DFT results

Q: What does rMS-RPBEl give for Al1 Au3 in Pm3̄m, cubic?
A: The density of states within about 0.2 eV of the Fermi level is 0.317 states/eV per atom and the mean Fermi velocity is 11.06 10⁵ m/s.

Q: What does DFT (LDA) give for GaAl2N2Sb in Cm?
A: The density of states within about 0.2 eV of the Fermi level is 0.167 states/eV per atom.

Q: What does DFT (LDA) give for Au3 Li1 in P4/mmm, tetragonal (lattice fixed to that of Au₃Zn)?
A: The density of states within about 0.2 eV of the Fermi level is 0.301 states/eV per atom.

Task: estimate the HISS result for N2 Y3 in R3̄m, rhombohedral.
Answer: density of states within about 0.2 eV of the Fermi level 0.491 states/eV per atom

Task: estimate the HISS result for Au2 Br3 Cl1 in Pm, monoclinic (under an applied pressure of 2 GPa) (remark: doubtful: the run may have ended in a false, metastable or unconverged electronic or spin state).
Answer: density of states within about 0.2 eV of the Fermi level 0.599 states/eV per atom

Q: What does DFT-r2SCAN give for B2 CoFe (biaxially strained by +1.2% in the (110) plane)?
A: The density of states within about 0.2 eV of the Fermi level is 0.323 states/eV per atom, the mean Fermi velocity is 6.864 10⁵ m/s, the spin polarisation near the Fermi level is -19.60 %, the largest spin moment on one atom is 3.117 μB, the energy relative to the unstrained cell is 4.066 meV/atom and the mean in-plane stress, positive in tension is 4.761 GPa.
When unstrained CoFe (ordered CsCl type, Pm-3m) is measured, the ordered moment is 3.05 μB (for Fe, approximate).

Q: What does MS0 give for Pd7Zn in Fm-3m (on the lattice of Au7Zn)?
A: The density of states within about 0.2 eV of the Fermi level is 1.602 states/eV per atom.

Q: What does LAK give for Ti2C in P-3m1?
A: The density of states within about 0.2 eV of the Fermi level is 0.725 states/eV per atom, the mean Fermi velocity is 2.751 10⁵ m/s and the energy relative to the Fd-3m structure is 38.86 meV/atom.

Task: estimate the DFT-HSE06 result for Nb1 Si1 in Pnma, orthorhombic.
Answer: density of states within about 0.2 eV of the Fermi level 0.398 states/eV per atom

Q: What does BLYP give for V8Pd in I4/mmm?
A: The density of states within about 0.2 eV of the Fermi level is 1.039 states/eV per atom.

Task: estimate the r²SCAN+D3(BJ) result for 1T-vanadium disulfide (uniaxial [112̄0] strain of +1.2%).
Answer: density of states within about 0.2 eV of the Fermi level 0.336 states/eV per atom, mean Fermi velocity 1.369 10⁵ m/s, spin polarisation near the Fermi level 79.57 %, largest spin moment on one atom 1.111 μB, energy relative to the unstrained cell 0.961 meV/atom and uniaxial stress, positive in tension 1.491 GPa

Q: What does DFT (LDA) give for Ba2TaSnO6 in P4/mmm?
A: The density of states within about 0.2 eV of the Fermi level is 0.180 states/eV per atom.

Task: estimate the DFT-HSE06 result for Pd1 Sc1 Y1 Zn1 in Amm2, orthorhombic.
Answer: density of states within about 0.2 eV of the Fermi level 0.707 states/eV per atom and mean Fermi velocity 3.688 10⁵ m/s

Task: estimate the HISS result for Al2 Hf1 Ti1 in P4/mmm, tetragonal.
Answer: density of states within about 0.2 eV of the Fermi level 0.431 states/eV per atom and mean Fermi velocity 5.909 10⁵ m/s

Task: estimate the DFT-HSE06 result for vanadium diphosphide (VP₂) in C2/m, monoclinic.
Answer: density of states within about 0.2 eV of the Fermi level 0.064 states/eV per atom

Q: What does optB88-vdW give for Sr2IrRuFe2Pb4 in C222?
A: The density of states within about 0.2 eV of the Fermi level is 0.889 states/eV per atom, the spin polarisation near the Fermi level is -41.93 % and the largest spin moment on one atom is 2.561 μB.